Within LDA, a 2D sheet of ZrSn2S5Se [Cm] (1-layer slab) is found to have a cleavage energy of 0.21 J/m^2. Within HISS, Ba2AlTe4 [P21/m] (remark: doubtful) is found to have a density of states N(E) averaged over approximately E_F ± 0.4 eV of 0.011 states/eV per atom.